PET-OMAD-S+D3(BJ) (machine-learned potential) gives orthorhombic Ba2Bi2LiAgS2Se4 (Amm2, No. 38) a B_0 of 53 GPa.
MACE-MPA-0+D3(BJ) (machine-learned potential) predicts that monoclinic InAlTe2S (Cm, No. 8) has a B_0 of 25 GPa.
MACE-MPA-0 (machine-learned potential) gives trigonal PdNiCuIn2 (P3m1, No. 156) a B_0 of 96 GPa.
DFT-PBEsol gives cubic Li8TeS3 (Pm-3m, No. 221) a B_0 of 37 GPa.
PET-MAD-S 1.6 (machine-learned potential) gives InGa4AlAs2N4 (P1) a B_0 of 131 GPa.
SevenNet-l3i5 (machine-learned potential) predicts that monoclinic MgPb4Se5 (C2/m, No. 12) has a B_0 of 47 GPa.
MACE-MPA-0 (machine-learned potential) predicts that trigonal FeCo3Ga2 (P-3m1, No. 164) has a B_0 of 195 GPa.
PET-OMat-S+D3(BJ) (machine-learned potential) gives Cu4CoSn2S7 (C2) (remark: not the ground state) a B_0 of 80 GPa.
DFT-PBEsol predicts that orthorhombic CsBi2F7 (Cmmm, No. 65) has a B_0 of 50 GPa.
PET-MAD-S 1.6 (machine-learned potential) gives Hf4TaSb4 (I4/m) a B_0 of 48 GPa.
Stillinger-Weber (force field) predicts that CdHg3ZnSe5 (Imm2) has a B_0 of 54 GPa.
DFT-PBEsol gives monoclinic Sr4ZnCdO6 (C2/m, No. 12) a B_0 of 96 GPa.
DFT-r2SCAN predicts that chalcopyrite zinc silicon arsenide (I-42d, No. 122) has a B_0 of 78 GPa.
DFT-PBEsol gives tetragonal V4CrCo (P4/mmm, No. 123) a B_0 of 229 GPa.
DFT-HSE06 gives triclinic SnGe2SiSeS7 (P1, No. 1) a B_0 of 20 GPa.
PET-OMat-S (machine-learned potential) gives orthorhombic Ti3TaNb2Ge4 (Amm2, No. 38) a B_0 of 156 GPa.
DFT-PBEsol predicts that cubic MoW3 (Fm-3m, No. 225) has a B_0 of 313 GPa.
DFT-PBEsol predicts that rhombohedral V3Cr3Ge2 (R32, No. 155) has a B_0 of 229 GPa.
SevenNet-0 (machine-learned potential) gives Pb2Ti4O9Cl2 (C2/m) a B_0 of 54 GPa.
SevenNet-l3i5 (machine-learned potential) gives monoclinic ScTi3Co4Ni4 (Cm, No. 8) a B_0 of 158 GPa.
PET-MAD-S 1.6+D3(BJ) (machine-learned potential) predicts that orthorhombic In3GaAs2Sb2 (Amm2, No. 38) has a B_0 of 52 GPa.
PET-OMat-S (machine-learned potential) predicts that orthorhombic RuNi3Ge2 (Pmc2_1, No. 26) has a B_0 of 183 GPa.
SOGGA11 predicts that orthorhombic BeSiP2 (Pmn2_1, No. 31) has a B_0 of 97 GPa.
MACE-MPA-0 (machine-learned potential) gives LaNi2PN (Cmcm) a B_0 of 129 GPa.
rVV10 predicts that triclinic BiSb3P4S4 (P1, No. 1) has a B_0 of 21 GPa.
DFT-PBEsol predicts that monoclinic TiTa2Se4 (C2/m, No. 12) has a B_0 of 97 GPa.
MACE-MPA-0+D3(BJ) (machine-learned potential) predicts that Al2InSi3C3N3 (P31m) has a B_0 of 192 GPa.
PET-OMat-S (machine-learned potential) gives monoclinic Zr3Ti5Si4 (Pm, No. 6) a B_0 of 130 GPa.
DFT-PBEsol gives orthorhombic Sc5HfZn6 (Cmmm, No. 65) a B_0 of 90 GPa.
DFT-PBEsol gives MgCd2Zn2Se5 (R3m) a B_0 of 55 GPa.
PET-OMat-S (machine-learned potential) predicts that orthorhombic NbV2Ir5 (Amm2, No. 38) has a B_0 of 270 GPa.
MACE-MPA-0 (machine-learned potential) gives La4Ru4AlGa (C2) a B_0 of 86 GPa.